Computed values

Sn4P4I3Br (Cm); rev-vdW-DF2; mean electron effective mass 0.46 m_e
tetragonal ordered PbHf₀.₅Ti₀.₅O₃ (I4/m); PBE (remark: doubtful); mean electron effective mass 0.90 m_e
monoclinic Ga₃Te₂Se (Cm); r2SCAN+D3(BJ); mean electron effective mass 0.24 m_e
orthorhombic Bi₄O₄TeSe (Cmmm); r2SCAN; mean electron effective mass 0.17 m_e
triclinic Sn₃Si₂GeO₁₂ (P1); PBE; mean electron effective mass 0.49 m_e
rhombohedral BaScAlB₂O₇ (R3); r2SCAN; mean electron effective mass 0.59 m_e
orthorhombic Zn₃SeTe₂ (Imm2); PBEsol; mean electron effective mass 0.08 m_e
orthorhombic YScAl₂N₄ (Pmmm); LDA; mean electron effective mass 0.22 m_e
KNaTaNbO6 (R3m); mBJ; mean electron effective mass 0.69 m_e
MoSeTe (P63mc), sheet, 1 layer; LDA; mean electron effective mass 0.59 m_e
orthorhombic Li₄Bi₂NbSbO₁₂ (Imm2); PBE; mean electron effective mass 0.66 m_e
HfZrSiGeO8 (P2); LDA; mean electron effective mass 0.67 m_e